Task: estimate the EAM (force field) result for intermetallic Fe6CoPt (space group P4/mmm) ([110] axis strained uniaxially by -3.6%).
Answer: average volume per atom 11.4 Å³/atom

Q: What does GGA-PBE give for WGe2SiO8 (space group Immm) (-2.4% biaxial strain in the (001) plane)?
A: The average volume per atom is 9.5 Å³/atom.

Task: estimate the SevenNet-l3i5 (machine-learned potential) result for TaZnNdCaO6 (space group F-43m).
Answer: average volume per atom 12.8 Å³/atom

Q: What does PET-OMAD-S (machine-learned potential) give for BaSrTi2O6 (barium strontium titanium oxide) (space group R3m)?
A: The average volume per atom is 12.3 Å³/atom.